## homogeneous gas-phase ligand-transfer reaction MoOCl<sub>3</sub> + SiH<sub>3</sub>N(CH<sub>3</sub>)<sub>2</sub> → MoO(N(CH<sub>3</sub>)<sub>2</sub>)Cl<sub>2</sub> + SiH<sub>3</sub>Cl
ωB97M-V//ωB97X-D3(BJ) results
remark: not checked against measurements
enthalpy barrier at 298 K with respect to the free reactants on the doublet potential energy surface: -31.1 kJ mol⁻¹

## the gas-phase reaction Sn(OiPr)4 → Sn(OH)(OiPr)3 + propene
PBE0-D3(BJ) results
remark: not checked against measurements
Δ‡H at 298 K (one step): 238.9 kJ mol⁻¹
single-step entropy of the transition state relative to the reactants at 298 K and 1 bar: 22 J/(mol K)

## the gas-phase reaction PH2(NHtBu) → PH2(NH2) + Me2C=CH2
PBE0-D3(BJ) results
remark: not checked against measurements
Δ‡H at 298 K (one step): 280.1 kJ mol⁻¹
single-step entropy of the transition state relative to the reactants at 298 K and 1 bar: 15 J/(mol K)

## gas-phase reaction In(NHMe)3 → InH(NHMe)2 + HN=CH2
ωB97M(2)//PBE0-D3(BJ) results
remark: not checked against measurements
Δ‡H at 298 K (one step): 168.4 kJ mol⁻¹

## the gas-phase reaction CH3NHCN → CH2NCN + H2
PBE0-D3(BJ) results
remark: the same calculation in ωB97M-V missed its lab check on main-group barriers
one-step enthalpy of activation, 298 K: 382.5 kJ mol⁻¹
entropy change on activation at 298 K and 1 bar, one step: -7 J/(mol K)

## the gas-phase reaction Ta(OMe)5 + H2O → Ta(OH)(OMe)4 + MeOH
r2SCAN-D4//PBE0-D3(BJ) results
remark: not checked against measurements; the saddle lies below the separated products; the reactants first form a complex; the barrier from the reactants' complex may be much higher
one-step enthalpic barrier at 298 K, measured from the isolated reactants: -29.8 kJ mol⁻¹

## gas-phase reaction C6H5NH2 + SiF(OSiH3)3 → HF + Si(OSiH3)3(NHC6H5), second reactant: a molecular model of a fluoride; surface modeled: silica
ωB97M-V//ωB97X-D3(BJ) results
remark: not checked against measurements
enthalpy barrier at 298 K with respect to the free reactants on the singlet potential energy surface: 85.8 kJ mol⁻¹

## gas-phase reaction AlHMe2 + HF → AlMe2F + H2
ωB97M-V results
remark: not checked against measurements; the reactants first form a complex; the barrier from the reactants' complex may be much higher
one-step enthalpic barrier at 298 K, measured from the isolated reactants: -39.8 kJ mol⁻¹
Gibbs free energy of activation at 298 K and 1 bar (one step, relative to separated reactants): 2 kJ mol⁻¹
Gibbs free energy of activation at 500 K and 1 bar (one step, relative to separated reactants): 31 kJ mol⁻¹
Gibbs free energy of activation at 700 K and 1 bar (one step, relative to separated reactants): 60 kJ mol⁻¹
ΔS‡ (298 K, 1 bar), one step, relative to separated reactants: -141 J/(mol K)

## the gas-phase protolysis Pt(MeCp)(CH3)3 + HCl → Pt(CH3)3Cl + MeCpH, MeCpH: 1-methylcyclopentadiene
ωB97M-V//ωB97X-D3(BJ) results
remark: this method missed its lab check on activation energies; a lower saddle may exist
enthalpy barrier at 298 K with respect to the free reactants on the singlet potential energy surface: 73.0 kJ mol⁻¹

## gas-phase reaction Hf(NHMe)(NMe2)3 → HfH(NMe2)3 + HN=CH2
ωB97M-V//PBE0-D3(BJ) results
remark: not checked against measurements; the saddle lies below the separated products
Δ‡H at 298 K (one step): 173.4 kJ mol⁻¹
Gibbs free energy of activation at 298 K and 1 bar (one step): 181 kJ mol⁻¹
Gibbs free energy of activation at 500 K and 1 bar (one step): 184 kJ mol⁻¹
Gibbs free energy of activation at 700 K and 1 bar (one step): 187 kJ mol⁻¹

## gas-phase protolysis CoCp(CO)2 + CH3OH → Co(CH3O)(CO)2 + CpH
ωB97M-V//ωB97X-D3(BJ) results
remark: this method missed its lab check on activation energies
enthalpy barrier at 298 K with respect to the free reactants on the singlet potential energy surface: 150.8 kJ mol⁻¹

## reaction WF<sub>6</sub>(g) + Si<sub>2</sub>Cl<sub>6</sub>(g) → W(SiCl<sub>3</sub>)F<sub>5</sub>(g) + SiCl<sub>3</sub>F(g)
ωB97M-V//ωB97X-D3(BJ) results
remark: not checked against measurements
enthalpy barrier at 298 K with respect to the free reactants on the singlet potential energy surface: 252.0 kJ mol⁻¹

## gas-phase reaction Ir(acac)(cod) → Ir(CH3)(cod) + CH3C(O)CHCO, acac: acetylacetonate, cod: 1,5-cyclooctadiene
optB88-vdW//PBE0-D3(BJ) results
remark: the same calculation in ωB97M-V missed its lab check on main-group barriers; the saddle lies below the separated products; a bond opens before this saddle, over an unknown barrier
one-step enthalpy of activation, 298 K: 151.7 kJ mol⁻¹

## gas-phase reaction Zr(NEtMe)4 + NH3 → Zr(NH2)(NEtMe)3 + HNEtMe
ωB97M(2)//PBE0-D3(BJ) results
remark: not checked against measurements; the barrier from the reactants' complex may be much higher
one-step enthalpic barrier at 298 K, measured from the isolated reactants: 15.1 kJ mol⁻¹

## gas-phase reaction SiH2(NMe2)2 → Si(NMe2)2 + H2
PBE0-D3(BJ) results
remark: the same calculation in ωB97M-V missed its lab check
Δ‡H at 298 K (one step): 289.4 kJ mol⁻¹
single-step entropy of the transition state relative to the reactants at 298 K and 1 bar: 7 J/(mol K)

## gas-phase protolysis MoCp(CO)2(NO) + HCl → MoCl(CO)2(NO) + CpH
PW6B95-D3(BJ)//ωB97X-D3(BJ) results
remark: the same calculation in ωB97M-V missed its lab check on activation energies
enthalpy barrier at 298 K with respect to the free reactants on the singlet potential energy surface: 105.3 kJ mol⁻¹

## gas-phase reaction Sb(OEt)3 + NH3 → Sb(NH2)(OEt)2 + EtOH
CCSD(T)//PBE0-D3(BJ) results
remark: not checked against measurements; the barrier from the reactants' complex may be much higher
one-step enthalpic barrier at 298 K, measured from the isolated reactants: 75.4 kJ mol⁻¹

## gas-phase reaction BCl2(OEt) → BCl2(OH) + C2H4
PBE0-D3(BJ) results
remark: not checked against measurements
Δ‡H at 298 K (one step): 246.3 kJ mol⁻¹
single-step entropy of the transition state relative to the reactants at 298 K and 1 bar: 9 J/(mol K)

## gas-phase reaction AlH2(CH3) → Al(CH3) + H2
CCSD(T)//PBE0-D3(BJ) results
remark: the same calculation in ωB97M-V missed its lab check on main-group barriers
one-step enthalpy of activation, 298 K: 279.4 kJ mol⁻¹

## the gas-phase reaction InH2(NHtBu) → InH + tBuNH2
ωB97M-V//PBE0-D3(BJ) results
remark: not checked against measurements
Δ‡H at 298 K (one step): 208.3 kJ mol⁻¹
Gibbs free energy of activation at 298 K and 1 bar (one step): 207 kJ mol⁻¹
Gibbs free energy of activation at 500 K and 1 bar (one step): 207 kJ mol⁻¹
Gibbs free energy of activation at 700 K and 1 bar (one step): 207 kJ mol⁻¹

## gas-phase reaction Se(vinyl)2 → SeH(vinyl) + C2H2
CCSD(T)//ωB97M-V results
remark: not checked against measurements
Δ‡H at 298 K (one step): 315.4 kJ mol⁻¹

## gas-phase reaction Zr(NHEt)(NMe2)3 → ZrH(NMe2)3 + HN=CHMe
CCSD(T)//PBE0-D3(BJ) results
remark: not checked against measurements; the saddle lies below the separated products
Δ‡H at 298 K (one step): 158.9 kJ mol⁻¹

## gas-phase reaction AlH2(OH) → AlH + H2O
CCSD(T)//PBE0-D3(BJ) results
remark: not checked against measurements
Δ‡H at 298 K (one step): 310.8 kJ mol⁻¹

## the gas-phase abstraction SiHCl3 + CH3 → SiHCl2 + CH3Cl
ωB97M-V//ωB97X-D3(BJ) results
remark: this method missed its lab check on activation energies
enthalpy barrier at 298 K with respect to the free reactants on the doublet potential energy surface: 139.3 kJ mol⁻¹

## gas-phase ligand exchange Cu(iPr-amd) + SiH2Cl2 → CuCl + SiH2ClN(C(CH3)(NCH(CH3)2))(CH(CH3)2), iPr-amd: N,N'-diisopropylacetamidinate
ωB97M-V//ωB97X-D3(BJ) results
remark: not checked against measurements; a lower saddle may exist
enthalpy barrier at 298 K with respect to the free reactants on the singlet potential energy surface: -42.8 kJ mol⁻¹

## gas-phase reaction Al(MeCp)Cl2 → AlHCl2 + cyclo[C(CH2)CHCHCHCH]
r2SCAN+rVV10//PBE0-D3(BJ) results
remark: the same calculation in ωB97M-V missed its lab check on main-group barriers; the saddle lies below the separated products; a bond opens before this saddle, over an unknown barrier
one-step enthalpy of activation, 298 K: 194.1 kJ mol⁻¹

## gas-phase reaction ZnMe(OiPr) → ZnMe(OH) + propene
PBE0-D3(BJ) results
remark: not checked against measurements
Δ‡H at 298 K (one step): 248.0 kJ mol⁻¹
single-step entropy of the transition state relative to the reactants at 298 K and 1 bar: 12 J/(mol K)

## the gas-phase reaction Ir(acac)3 → Ir(acac)2(CH3) + CH3C(O)CHCO, acac: acetylacetonate
ωB97M(2)//PBE0-D3(BJ) results
remark: the same calculation in ωB97M-V missed its lab check on main-group barriers; a bond opens before this saddle, over an unknown barrier
one-step enthalpy of activation, 298 K: 370.0 kJ mol⁻¹

## gas-phase ligand-exchange reaction NbBr<sub>5</sub> + SiH<sub>3</sub>N(CH<sub>3</sub>)<sub>2</sub> → Nb(N(CH<sub>3</sub>)<sub>2</sub>)Br<sub>4</sub> + SiH<sub>3</sub>Br
ωB97M-V//ωB97X-D3(BJ) results
remark: not checked against measurements
enthalpy barrier at 298 K with respect to the free reactants on the singlet potential energy surface: 21.3 kJ mol⁻¹

## gas-phase reaction IrO2 → Ir + O2
r2SCAN-D4//PBE0-D3(BJ) results
remark: the same calculation in ωB97M-V missed its lab check on main-group barriers; the saddle lies below the separated products; the program warned about an electronic state
one-step enthalpy of activation, 298 K: 437.3 kJ mol⁻¹

## the gas-phase reaction MoO2Br2 + cyclo[NHSiH2NHSiH2] → MoO2(cyclo[NSiH2NHSiH2])Br + HBr, second reactant: a molecular model of a silazane ring of two Si; surface modeled: silicon nitride
ωB97M-V//ωB97X-D3(BJ) results
remark: not checked against measurements; a structure keeps a stray imaginary mode
enthalpy barrier at 298 K with respect to the free reactants on the singlet potential energy surface: 50.9 kJ mol⁻¹

## the gas-phase oxygen transfer Ru(tmm)(CO)2 + N2O → RuO(tmm)(CO)2 + N2, tmm: trimethylenemethane
PBE0-D3(BJ)//ωB97X-D3(BJ) results
remark: the same calculation in ωB97M-V missed its lab check on activation energies
enthalpy barrier at 298 K with respect to the free reactants on the singlet potential energy surface: 135.1 kJ mol⁻¹